Simulation summary

crystal  case  theory  remark  result
oxygen vacancy (V_O) close to the interface of gallium-terminated GaAs(001) with HfO2  0.1 Å into the GaAs from interface 1, the upper cation-terminated (001) face of GaAs against HfO2, total charge 0, reaction: the O vacancy + H2 → 2 H on its cations  HISS  one path at one site in one model; not checked against measurements  initial-state energy, EIS, with the lone neutral site and H2 in the gas phase as the energy zero 0.41 eV; relative energy of the transition state (zero: separated neutral site and H2 gas molecule) 2.06 eV
a regular Hf-O bond near the interface of orthorhombic HfO2(100) on amorphous SiO2  0.6 Å into the orthorhombic HfO2 from interface 1, total charge 0, reaction: Hf-O + H2 → Hf-H + H-O  RPBE  one path at one site in one model; not checked against measurements  initial-state energy, EIS, with the lone neutral site and H2 in the gas phase as the energy zero 0.45 eV; relative energy of the transition state (zero: separated neutral site and H2 gas molecule) 2.18 eV; final-state energy relative to the isolated neutral site and gas-phase H2 1.39 eV
a regular Si-N bond near the interface of nitrided SiO2 on the polar faces of 4H-SiC  1.6 Å into the amorphous SiO2 from interface 1, the Si face, (0001), of 4H-SiC against nitrided SiO2, total charge 0, reaction: Si-N + H2 → Si-H + H-N  RPBE  one path at one site in one model; may include a change elsewhere in the stack; not checked against measurements  initial-state energy, EIS, with the lone neutral site and H2 in the gas phase as the energy zero 0.17 eV; relative energy of the transition state (zero: separated neutral site and H2 gas molecule) 2.57 eV; final-state energy relative to the isolated neutral site and gas-phase H2 1.28 eV
an O vacancy near the interface of HfSiO4 on Si(001)  2.7 Å into the amorphous HfSiO4 from interface 1, the upper (001) face of Si against HfSiO4, total charge 0, reaction: the O vacancy + H2 → 2 H on its cations  r2SCAN+rVV10  one path at one site in one model; not checked against measurements  initial-state energy, EIS, with the lone neutral site and H2 in the gas phase as the energy zero 0.03 eV; relative energy of the transition state (zero: separated neutral site and H2 gas molecule) 0.67 eV